First-principles data

Within r2SCAN meta-GGA, La3AgCd3Sn2 (P-62m) is found to have a rigidity modulus of 33 GPa and a Young's modulus E of 83 GPa.